Formula & Space group & Method & Result \\
\hline
paulmooreite (Pb₂As₂O₅) & - & r2SCAN meta-GGA & rms displacement at 298 K (Pb, a) 0.118 Å; rms displacement at 298 K (Pb, b) 0.116 Å; rms displacement at 298 K (Pb, c) 0.112 Å; rms displacement at 298 K (As, a) 0.107 Å; rms displacement at 298 K (As, b) 0.106 Å; rms displacement at 298 K (As, c) 0.098 Å \\
Nb₂Mn₂Zn₂O₉ & P3̄c1 & r2SCAN+U & rms displacement at 298 K (Zn, c) 0.139 Å; rms displacement at 298 K (Zn, perpendicular to c) 0.082 Å; rms displacement at 298 K (Mn, c) 0.092 Å; rms displacement at 298 K (Mn, perpendicular to c) 0.080 Å; rms displacement at 298 K (Nb, c) 0.064 Å; rms displacement at 298 K (Nb, perpendicular to c) 0.069 Å \\
IrGaYO₆ & P3̄1c & r2SCAN meta-GGA & rms displacement at 298 K (O, c) 0.084 Å; rms displacement at 298 K (O, perpendicular to c) 0.078 Å \\
MnMgF₆ & R3̄ & r2SCAN+U & rms displacement at 298 K (Mg, c) 0.083 Å; rms displacement at 298 K (Mg, perpendicular to c) 0.088 Å; rms displacement at 298 K (Mn, c) 0.071 Å; rms displacement at 298 K (Mn, perpendicular to c) 0.076 Å; rms displacement at 298 K (F, c) 0.108 Å; rms displacement at 298 K (F, perpendicular to c) 0.106 Å \\
TiZrN & Pmmn & r2SCAN meta-GGA & rms displacement at 298 K (Zr, a) 0.059 Å; rms displacement at 298 K (Zr, b) 0.084 Å; rms displacement at 298 K (Zr, c) 0.063 Å; rms displacement at 298 K (Ti, a) 0.059 Å; rms displacement at 298 K (Ti, b) 0.051 Å; rms displacement at 298 K (Ti, c) 0.068 Å \\
Sm₃WO₉B & P6₃ & r2SCAN meta-GGA & rms displacement at 298 K (O, c) 0.084 Å; rms displacement at 298 K (O, perpendicular to c) 0.085 Å \\
magnesium ferrite (MgFe₂O₄) & Cmcm & r2SCAN+U & rms displacement at 298 K (Mg, a) 0.075 Å; rms displacement at 298 K (Mg, b) 0.077 Å; rms displacement at 298 K (Mg, c) 0.145 Å; rms displacement at 298 K (Fe, a) 0.066 Å; rms displacement at 298 K (Fe, b) 0.065 Å; rms displacement at 298 K (Fe, c) 0.066 Å \\
Ba3AlN3 & P63/m & r2SCAN meta-GGA & rms displacement at 298 K (Ba, c) 0.103 Å; rms displacement at 298 K (Ba, perpendicular to c) 0.120 Å; rms displacement at 298 K (Al, c) 0.093 Å; rms displacement at 298 K (Al, perpendicular to c) 0.114 Å; rms displacement at 298 K (N, c) 0.126 Å; rms displacement at 298 K (N, perpendicular to c) 0.125 Å \\
wakefieldite (yttrium orthovanadate) & - & r2SCAN meta-GGA & rms displacement at 298 K (Y, c) 0.065 Å; rms displacement at 298 K (Y, perpendicular to c) 0.071 Å; rms displacement at 298 K (V, c) 0.059 Å; rms displacement at 298 K (V, perpendicular to c) 0.070 Å; rms displacement at 298 K (O, c) 0.086 Å; rms displacement at 298 K (O, perpendicular to c) 0.100 Å \\
ZrZnMgO₄ & Imma & r2SCAN meta-GGA & rms displacement at 298 K (Mg, a) 0.073 Å; rms displacement at 298 K (Mg, b) 0.079 Å; rms displacement at 298 K (Mg, c) 0.076 Å; rms displacement at 298 K (Zn, a) 0.077 Å; rms displacement at 298 K (Zn, b) 0.078 Å; rms displacement at 298 K (Zn, c) 0.078 Å \\
CuCaGe₂O₆ & P2₁/c & r2SCAN meta-GGA & rms displacement at 298 K (Ge, a) 0.067 Å; rms displacement at 298 K (Ge, b) 0.067 Å; rms displacement at 298 K (Ge, c) 0.067 Å; rms displacement at 298 K (O, a) 0.089 Å; rms displacement at 298 K (O, b) 0.087 Å; rms displacement at 298 K (O, c) 0.083 Å \\
ZnYF₅ & C2/c & r2SCAN meta-GGA & rms displacement at 298 K (F, a) 0.137 Å; rms displacement at 298 K (F, b) 0.134 Å; rms displacement at 298 K (F, c) 0.140 Å \\
AlGaSrSe₄ & P4/nbm & r2SCAN+rVV10 & rms displacement at 298 K (Se, c) 0.096 Å; rms displacement at 298 K (Se, perpendicular to c) 0.107 Å \\
VTaMg₂O₆ & R3 & r2SCAN+U & rms displacement at 298 K (Mg, c) 0.078 Å; rms displacement at 298 K (Mg, perpendicular to c) 0.071 Å; rms displacement at 298 K (Ta, c) 0.055 Å; rms displacement at 298 K (Ta, perpendicular to c) 0.056 Å; rms displacement at 298 K (V, c) 0.060 Å; rms displacement at 298 K (V, perpendicular to c) 0.059 Å \\
SrBON & P21/c & r2SCAN meta-GGA & rms displacement at 298 K (Sr, a) 0.087 Å; rms displacement at 298 K (Sr, b) 0.082 Å; rms displacement at 298 K (Sr, c) 0.093 Å; rms displacement at 298 K (B, a) 0.075 Å; rms displacement at 298 K (B, b) 0.073 Å; rms displacement at 298 K (B, c) 0.089 Å \\
CrCa₂N₃ & P1̄ & r2SCAN meta-GGA & rms displacement at 298 K (N, a) 0.099 Å; rms displacement at 298 K (N, b) 0.088 Å; rms displacement at 298 K (N, c) 0.084 Å \\